Calculations on C2N2O3 (space group Pnma, No. 62) with DFT (LDA) (remark: doubtful: it includes the strain energy of another functional's geometry) yield a formation energy from the elements of 0.34 eV atom⁻¹.
Calculations on C10H6Cl2AuI4N2 (space group P-1, No. 2) with HSE06+D3(BJ) yield a formation energy from the elements of 0.03 eV atom⁻¹.
Calculations on WVAs2 (space group Pmc2_1, No. 26) with DFT-r2SCAN yield a formation energy from the elements of -0.30 eV atom⁻¹.
With DFT (LDA), we obtain for Pt5Si3 (space group Pbam, No. 55) (remark: doubtful: it includes the strain energy of another functional's geometry) a formation energy from the elements of -0.55 eV atom⁻¹.
With DFT-HSE06, we obtain for Al4AgCo3 (space group P3m1, No. 156) (remark: doubtful: it includes the strain energy of another functional's geometry) a formation energy from the elements of -0.05 eV atom⁻¹.
With DFT-r2SCAN, we obtain for Ni2IrCoSi4 (space group Pmm2, No. 25) (remark: doubtful: it includes the strain energy of another functional's geometry) a formation energy from the elements of -0.43 eV atom⁻¹.
Calculations on CoPt6In (space group P4/mmm) with OFR2 (remark: not the ground state) yield a formation energy from the elements of -0.22 eV atom⁻¹.
With r²SCAN+rVV10, we obtain for Sn2Hf2SSe7 (space group P3m1, No. 156) (remark: doubtful: it includes the strain energy of another functional's geometry) a formation energy from the elements of -1.03 eV atom⁻¹.
With SevenNet-0 (machine-learned potential), we obtain for Cs2N3Br (space group P4/mbm) a formation energy from the elements of -0.77 eV atom⁻¹.
Calculations on Hg4Pb2SSe5 (space group P3m1, No. 156) with DFT-PBEsol yield a formation energy from the elements of -0.24 eV atom⁻¹.
With DFT-PBEsol, we obtain for BaPtPb (space group P213) a formation energy from the elements of -0.60 eV atom⁻¹.
With DFT-PBEsol, we obtain for WTaO4 (space group Pmn2_1, No. 31) a formation energy from the elements of -2.30 eV atom⁻¹.
With DFT-r2SCAN, we obtain for NpRh2Ge2 (space group I4/mmm) a formation energy from the elements of -0.80 eV atom⁻¹.
Calculations on NbBaSb2O8 (space group P-3m1, No. 164) with DFT-r2SCAN yield a formation energy from the elements of -2.00 eV atom⁻¹.
With DFT-HSE06, we obtain for MoAl3C4 (space group R-3m, No. 166) a formation energy from the elements of 0.35 eV atom⁻¹.
With r²SCAN+SOC, we obtain for InAl3Zn4Rh4Ir4 (space group P-42m, No. 111) (remark: doubtful: it includes the strain energy of another functional's geometry) a formation energy from the elements of -0.63 eV atom⁻¹.
Calculations on TiHfAsSb (space group P3m1, No. 156) (P3m1 site ordering, fraction of unlike pairs = 12%) with DFT-r2SCAN yield a formation energy from the elements of -0.80 eV atom⁻¹.
With DFT (LDA), we obtain for WMoIrRh (space group Pmmm) a formation energy from the elements of -0.27 eV atom⁻¹.
Calculations on Al2W3Mo2Ta (space group C2, No. 5) with PET-OMAD-S (machine-learned potential) yield a formation energy from the elements of -0.13 eV atom⁻¹.
Calculations on InAg4NiNd (space group Pnma, No. 62) with DFT-PBE yield a formation energy from the elements of -0.15 eV atom⁻¹.
With DFT-r2SCAN, we obtain for GaCaNO (space group Pca2_1, No. 29) a formation energy from the elements of -1.78 eV atom⁻¹.
With DFT-PBEsol, we obtain for Ni3IrGe2 (space group P3m1, No. 156) a formation energy from the elements of -0.25 eV atom⁻¹.
With PET-OMat-S (machine-learned potential), we obtain for HgGa4As4S (space group R3m) a formation energy from the elements of -0.31 eV atom⁻¹.
Calculations on CuRh4Mo (space group I422, No. 97) with BEEF-vdW yield a formation energy from the elements of 0.16 eV atom⁻¹.
With MACE-MPA-0 (machine-learned potential), we obtain for Pb4SO3 (space group P-43m, No. 215) a formation energy from the elements of -0.85 eV atom⁻¹.
With DFT-r2SCAN, we obtain for ordered Cd0.25Zn0.75O (space group R-3m, No. 166) a formation energy from the elements of -1.45 eV atom⁻¹.
With PET-OMat-S (machine-learned potential), we obtain for Sn2NaTe3 (space group Immm, No. 71) a formation energy from the elements of -0.44 eV atom⁻¹.
With PET-MAD-S 1.6 (machine-learned potential), we obtain for TiZnF6 (space group Fm-3m, No. 225) a formation energy from the elements of -3.29 eV atom⁻¹.
With GAM, we obtain for Al3AgTi2 (space group P6_3/mmc, No. 194) a formation energy from the elements of -0.22 eV atom⁻¹.
With N12, we obtain for ordered Sc2S0.5Se2.5 (space group C2/m, No. 12) (remark: doubtful: it includes the strain energy of another functional's geometry) a formation energy from the elements of -1.51 eV atom⁻¹.
Calculations on Nb3Mn5Co3Zn (space group P3m1) with DFT-PBEsol yield a formation energy from the elements of -0.18 eV atom⁻¹.
With r²SCAN+SOC, we obtain for Sr4Au6AlGa (space group Fmm2) (remark: doubtful: it includes the strain energy of another functional's geometry) a formation energy from the elements of -0.75 eV atom⁻¹.